First-principles data

| crystal | system | method | remark | reverse activation barrier from the separately adsorbed products [eV] |
|---|---|---|---|---|
| the reaction Si2H6* → 2 SiH3* on Mo(110) precovered with 1.7 (CH3)3CN per nm² | 1.75 nm² cell | RPBE//rev-vdW-DF2 | an adsorbed state may be short-lived; the path may rise further; only an estimate, as no saddle converged; further bonds break past the saddle | 4.63 |